{"compound": "B20 CoGe", "method": "DFT (PBE)", "mean atomic volume [Å^3/atom]": 12.4}
{"compound": "β-P4S5", "system": "strained +1.8% in shear between [100] and [010]", "method": "LAK", "computed E_gap [eV]": 2.75}
{"compound": "YCu2Er", "space_group": "Fm-3m, #225", "method": "DFT (PBEsol)", "mean atomic volume [Å^3/atom]": 19.9}
{"compound": "PtPdGeSi", "space_group": "P21/m, #11", "method": "PET-OMat-S (machine-learned potential)", "mean atomic volume [Å^3/atom]": 16.1}
{"compound": "SnGeSTe", "space_group": "R3m, #160", "system": "strained +3.38% in shear between [1-100] and [0001]", "method": "rev-vdW-DF2", "E_strained − E_unstrained [meV per atom]": 3.148, "shear stress [GPa]": 1.135}
{"compound": "InGaSSe", "space_group": "P3m1, #156", "method": "PBE+D3(BJ)", "mean atomic volume [Å^3/atom]": 25.2}
{"compound": "NaSi", "space_group": "C2/c", "system": "+2.4% biaxial strain in the (001) plane", "method": "DFT (PBE)", "hole effective mass (harmonic mean over directions) [m₀]": 0.794}
{"compound": "GaAl2BN4", "space_group": "Cm", "method": "PET-OMat-S (machine-learned potential)", "frequency of the lowest Γ-point optical mode (negative values denote imaginary frequencies) [1/cm]": 82.68}
{"compound": "SnWO5", "space_group": "Pmn21, #31", "system": "(010)-plane biaxial strain: -3%", "method": "r2SCAN meta-GGA", "lattice parameter along the a axis [Å]": 3.688, "unit-cell edge length b [Å]": 3.918, "lattice parameter c [Å]": 12.98, "ρ [g/cm³]": 6.777, "average nearest-neighbor distance [Å]": 1.866, "shortest Sn nearest-neighbour distance [Å]": 1.949}
{"compound": "Sc2InN3", "space_group": "P-3m1", "system": "at 4.5 GPa", "method": "DFT (PBE)", "remark": "without LO-TO splitting", "highest Γ-point phonon frequency [1/cm]": 617}
{"compound": "tetragonal CuMnAs", "system": "(001)-plane biaxial strain: +1.5%", "method": "MACE-MPA-0 (machine-learned potential)", "E_strained − E_unstrained [meV per atom]": 1.399, "average in-plane normal stress (+ tensile, − compressive) [GPa]": 1.037}
{"compound": "Ga5P2As2Sb", "space_group": "R3m, #160", "system": "(10-10)-plane biaxial strain: -0.8%", "method": "GFN1-xTB (tight binding)", "mean atomic volume [Å^3/atom]": 24.1}